With r2SCAN+rVV10 on rev-vdW-DF2 geometries, we obtain for an ordered monolayer of the alcohol C18H38O (R-OH → RO* + H*, R = octadecyl, H* on a surface anion) on bare wurtzite ZnO(10-10) (surface density 2.98 molecules per nm², 1 in each cell) (remark: not checked against measurements) a per-molecule reaction energy ΔE<sub>r</sub> (from the uncoated surface and gaseous reactant, ΔE<sub>r</sub> < 0 favorable) of -2.94 eV.
Calculations on an indium-site vacancy paired with a substitutional magnesium impurity at the zinc site (V<sub>In</sub>–Mg<sub>Zn</sub>) in InGaZnO<sub>4</sub> [#10] (ordered-cation cell, In site, coordination number 6 (O), d<sub>avg</sub> = 2.19 Å, M = 1 μB (q = -2), M = 0 μB (q = -3)) with HSE06 (remark: the same atoms are lower as another defect; the pair isn't bound at some charges; the carrier changes its orbital on the way; such barriers missed their lab check, and real ones can be far lower) yield a classical thermal barrier for electron capture from the 1D configuration-coordinate model, starting charge state -2 of 0.01 eV, a Marcus electron-capture barrier, q = -2 of 0.03 eV and a Marcus hole-capture barrier, q = -3 of 0.04 eV.
Calculations on Cr at the Ir(111)/TiN(111) coincidence interface with Ti-terminated TiN (interfacial solute density of one atom per 1.02 nm², 16:13 surface cells in coincidence at 13.9°, TiN side strained by 0.8% and 0.8%) with r²SCAN (remark: not checked against measurements; an idealized interface, with no sites tried inside the TiN) yield a solute segregation energy to the lowest-energy site from a substitutional site in bulk Ir (negative if bound) of 0.13 eV.
Calculations on an O atom (bonded to 1 In, 1 Ga and 1 Zn; 3.74 Å from the defect) at interstitial H (charge -1; as H on metal; nearest metals Ga at 1.8 Å, In at 1.9 Å, Ga at 3.1 Å, Ga at 3.3 Å and Ga at 3.3 Å) in amorphous In-Ga-Zn oxide (In:Ga:Zn = 1:3:2) with LAK on r2SCAN geometries (remark: such values missed their lab check; a learned potential made the glass; usually not the lowest form at this charge; includes a lasting rearrangement of the glass) yield a ¹⁷O QCC (C_Q) of -5.03 MHz.
Calculations on a perovskite (CaTiO<sub>3</sub>)_8 cell with La occupying 1 and Li occupying 1 of the Ca positions (most stable configuration found, stress-free, Pm symmetry, pseudocubic setting (a ≤ b ≤ c)) with PBEsol on r2SCAN+rVV10 geometries (remark: not checked against measurements) yield an average a-axis dynamical effective charge of lithium of 1.12 e, a mean Li BEC along b of 1.28 e, a ⟨Z*<sub>cc</sub>⟩ of Li of 1.08 e, an average a-axis dynamical effective charge of titanium of 6.80 e, a mean Ti BEC along b of 6.71 e and a ⟨Z*<sub>cc</sub>⟩ of Ti of 6.31 e.
With HSE06, we obtain for an oxygen-site vacancy paired with a substitutional tantalum impurity at the hafnium site (V<sub>O</sub>–Ta<sub>Hf</sub>) in HfZrO<sub>4</sub> [#7] (polar orthorhombic phase, Hf and Zr in alternate (001) planes, charge 0, spin 1/2, on the O site with 2 Hf and 2 Zr at a mean 2.19 Å, about C1 symmetry, nucleus: Zr with 6 O at 2.07 to 2.36 Å, 3.27 Å from the atom with the most spin) (remark: hardly checked against measurements for such a metal; the isotropic part lacks core polarization) a ⁹¹Zr anisotropic hyperfine coupling constant b (A∥ = a + 2b) of -2.23 MHz.
With HSE06 on r2SCAN+rVV10 geometries, we obtain for P42/nmc tetragonal Hf<sub>0.5</sub>Zr<sub>0.5</sub>O<sub>2</sub>:(Al,H), Al on 3.12% of cation sites, H on 1.56% of anion sites (no applied stress, one SQS realization with cell contents Zr<sub>16</sub>Hf<sub>15</sub>AlO<sub>63</sub>H) (remark: not checked against measurements) a computed energy band gap (counting any defect levels) of 5.86 eV.
Calculations on a substitutional niobium impurity at the tungsten site paired with a substitutional chlorine impurity at the sulfur site (Nb<sub>W</sub>–Cl<sub>S</sub>) in tungstenite (WS<sub>2</sub>) [#194] (2H, expt. lattice, 0 charge state) with r²SCAN (remark: such values missed their lab check, which had only other elements) yield an initial-state S 2p core-level binding energy shift relative to the pristine crystal, averaged over 2 atoms at 2.6 Å from the defect center (lower value of 2 inequivalent site types at that distance) of -0.29 eV, an initial-state S 2p core-level binding energy shift relative to the pristine crystal for an atom 2.6 Å from the defect center (higher value of 2 inequivalent site types at that distance) of -0.22 eV, an initial-state W 4f core-level binding-energy shift relative to the perfect crystal, averaged over 2 atoms 2.6 Å from the defect center of 0.18 eV, an initial-state S 2p core-level binding energy shift relative to the pristine crystal, averaged over 2 atoms at 3.4 Å from the defect center (lower value of 2 inequivalent site types at that distance) of -0.29 eV, an initial-state S 2p core-level binding energy shift relative to the pristine crystal for an atom 3.4 Å from the defect center (higher value of 2 inequivalent site types at that distance) of 0.04 eV and an initial-state W 4f core-level binding-energy shift relative to the perfect crystal, averaged over 2 atoms 3.4 Å from the defect center of -0.08 eV.